Simulation summary

- Al substituting for Ti at the coincidence interface of C54 TiSi2(001) with Ru(0001), one impurity atom per 0.79 nm², supercell of 1:3 surface unit cells, 29.9° in-plane rotation, 2% and 1.4% strain applied to ruthenium, indexed with a < b < c: DFT (PBEsol) (remark: the same calculation in r2SCAN missed its lab check; an idealized interface, with no sites tried inside the Ru; the conductor would break within itself first) Rice-Wang change in the work of separation per solute atom (negative if embrittling) (solute on the Ru fracture surface) -0.44 eV
- Cl impurity at the (11-21) symmetric tilt boundary with [1-100] tilt axis in hexagonal close-packed Ru, A = 0.84 nm² per solute: RPBE (remark: only its sign in r2SCAN was checked against measurements) Rice-Wang change in the work of separation per solute atom (negative if embrittling) (solute left where the cleavage finds it) -4.81 eV
- Cl substituting for Al at the Σ7 (321)[-111] symmetric tilt grain boundary in CsCl-type NiAl, one solute atom per 0.92 nm²: RPBE (remark: not checked against measurements) Rice-Wang change in the work of separation per solute atom (negative if embrittling) (solute at its most stable site on either fracture surface) -3.29 eV
- Cl substituting for Sc at the Σ5 (210)[001] symmetric tilt grain boundary in L12 Al3Sc, one solute atom per 1.12 nm²: r2SCAN meta-GGA (remark: not checked against measurements) Rice-Wang change in the work of separation per solute atom (negative if embrittling) (solute at its most stable site on either fracture surface) -3.12 eV, change in the work of separation per area (solute at its most stable site on either fracture surface) -0.45 J/m², free-surface segregation energy from a substitutional site in bulk Al3Sc (negative if bound) (solute at its most stable site on either fracture surface) -4.44 eV
- Cu-doped Al Σ5 (310)[001] symmetric tilt grain boundary (fcc), A = 1.01 nm² per solute: DFT (PBEsol) (remark: only its sign in r2SCAN was checked against measurements) Rice-Wang change in the work of separation per solute atom (negative if embrittling) (solute at its most stable site on either fracture surface) 0.33 eV
- interfacial Si in the Rh(111)/Si₃N₄(0001) coincidence interface (beta polymorph of Si₃N₄), solute coverage 1 atom per 1.56 nm², 25:3 coincidence cell, 30° rotation, Si₃N₄ strained 2% and 2%: RPBE (remark: the same calculation in r2SCAN missed its lab check; an idealized interface, with no sites tried inside the Si3N4; includes a transfer of charge that parted faces wouldn't have) Rice-Wang change in the work of separation per solute atom (negative if embrittling) (solute on the Si3N4 fracture surface) 2.21 eV
- interstitial N at the coincidence interface of RhAl(110) with O-terminated α-quartz SiO2(0001), one solute atom per 1.25 nm², matched at 10:6 surface cells, rotated by 0°, SiO2 strained by 0.9% and -1.1%: DFT (PBEsol) (remark: the same calculation in r2SCAN missed its lab check; an idealized interface, with no sites tried inside the SiO2; the partner has distorted; the conductor would break within itself first; the fracture surfaces are metastable; the bare oxygen-rich face may have a lower form) Rice-Wang change in the work of separation per solute atom (negative if embrittling) (solute on the RhAl fracture surface) 0.03 eV
- Al substituting for Co at the coincidence interface of Si-terminated CoSi2(111) with N-terminated WC-type TaN(0001), solute coverage 1 atom per 0.86 nm², 7:12 coincidence cell, 10.9° rotation, TaN strained -2.2% and -2.2%: r2SCAN meta-GGA (remark: this method missed its lab check; an idealized interface, with no sites tried inside the TaN; a lower structure may exist; the clean interface may be only metastable; the conductor would break within itself first; the fracture surfaces are metastable) Rice-Wang change in the work of separation per solute atom (negative if embrittling) (solute on the CoSi2 fracture surface) 0.47 eV, change in the work of separation per area (solute on the CoSi2 fracture surface) 0.09 J/m²
- In at the Cu(111)/TiN(111) coincidence interface with Ti-terminated TiN, solute coverage 1 atom per 0.66 nm², 4:3 coincidence cell, 30° rotation, TiN strained -2.4% and -2.4%: RPBE (remark: the same calculation in r2SCAN missed its lab check; an idealized interface, with no sites tried inside the TiN; the conductor would break within itself first) Rice-Wang change in the work of separation per solute atom (negative if embrittling) (solute on the Cu fracture surface) -0.79 eV
- Zr at the coincidence interface of Cu(111) with two sheets of graphene, one solute atom per 0.66 nm², matched at 12:13 surface cells, rotated by 16.1°, graphene strained by -1.5% and -1.5%: r²SCAN+rVV10 (remark: the same calculation in r2SCAN missed its lab check; an idealized interface, with no sites tried inside the graphene) Rice-Wang change in the work of separation per solute atom (negative if embrittling) (solute on the graphene fracture surface) 4.92 eV, change in the work of separation per area (solute on the graphene fracture surface) 1.20 J/m²
- Cl substituting for Mo at the coincidence interface of tetragonal MoSi2(110) with bcc Ta(110), one solute atom per 1.06 nm², with Ta strained 1.4% and -3.1% to fit a 3:7 surface-cell match at 24.7° rotation: r2SCAN meta-GGA (remark: this method missed its lab check; an idealized interface, with no sites tried inside the Ta; a lower, rearranged form isn't counted; the conductor would break within itself first) Rice-Wang change in the work of separation per solute atom (negative if embrittling) (solute on the MoSi2 fracture surface) -3.98 eV, change in the work of separation per area (solute on the MoSi2 fracture surface) -0.60 J/m²
- interstitial B at the coincidence interface of C54 TiSi2(001) with bcc Ta(110), one solute atom per 1.18 nm², matched at 6:15 surface cells, rotated by 10.7°, Ta strained by 1.6% and 0.2%, with a the shortest axis and c the longest: DFT (PBEsol) (remark: the same calculation in r2SCAN missed its lab check; an idealized interface, with no sites tried inside the Ta; the conductor would break within itself first) Rice-Wang change in the work of separation per solute atom (negative if embrittling) (solute on the TiSi2 fracture surface) 0.52 eV
- Sn at the Cu(111)/TaN(0001) coincidence interface with Ta-terminated WC-type TaN, solute coverage 1 atom per 0.66 nm², 4:3 coincidence cell, 30° rotation, TaN strained -0.6% and -0.6%: RPBE (remark: the same calculation in r2SCAN missed its lab check; an idealized interface, with no sites tried inside the TaN; the conductor would break within itself first) Rice-Wang change in the work of separation per solute atom (negative if embrittling) (solute on the Cu fracture surface) -1.03 eV
- Mg_Al substitutional defect at the (101) symmetric [010]-tilt grain boundary in θ-CuAl₂, A = 0.92 nm² per solute: DFT (PBEsol) (remark: not checked against measurements; a lower structure of the clean boundary exists) Rice-Wang change in the work of separation per solute atom (negative if embrittling) (solute at its most stable site on either fracture surface) -0.16 eV
- interstitial O at the coincidence interface of Al3Sc(111) with Si-terminated 3C-SiC(111), one solute atom per 1.16 nm², matched at 4:13 surface cells, rotated by 13.9°, SiC strained by 4.1% and 4.1%: DFT (PBEsol) (remark: the same calculation in r2SCAN missed its lab check; an idealized interface, with no sites tried inside the SiC; the conductor would break within itself first) Rice-Wang change in the work of separation per solute atom (negative if embrittling) (solute on the Al3Sc fracture surface) -0.26 eV
- titanium at the coincidence interface joining Ru(0001) to β-Si₃N₄(0001), solute coverage 1 atom per 1.58 nm², 25:3 coincidence cell, 30° rotation, Si₃N₄ strained 2.6% and 2.6%: r2SCAN meta-GGA (remark: this method missed its lab check; an idealized interface, with no sites tried inside the Si3N4) Rice-Wang change in the work of separation per solute atom (negative if embrittling) (solute on the Ru fracture surface) 0.62 eV, change in the work of separation per area (solute on the Ru fracture surface) 0.06 J/m²